Calculated properties

AuPtCa2 (Amm2, No. 38), Zr replacing Ca (next to 4 Au and 3 Pt), on 1 of 12 sublattice sites by r2SCAN-L (remark: doubtful: it includes the strain energy of another functional's geometry) → substitutional energy 0.76 eV
uranium trialuminide (Pm-3m, No. 221), In replacing Al, on 1 of 24 sublattice sites by MACE-MPA-0 (machine-learned potential) (remark: not the ground state) → substitutional energy 0.52 eV